Within DFT-r2SCAN, CuBeAlTe3 in I-42d is found to have a high-frequency relative permittivity of 7.93, a minimum optical phonon frequency at q = 0 of 45 cm⁻¹ and a highest optical phonon frequency for q → 0 including the nonanalytic term of 470 cm⁻¹. Within DFT-r2SCAN, zircon-type LuPO4 in I41/amd is found to have a high-frequency relative permittivity of 3.17, a minimum optical phonon frequency at q = 0 of 120 cm⁻¹ and a highest optical phonon frequency for q → 0 including the nonanalytic term of 1193 cm⁻¹.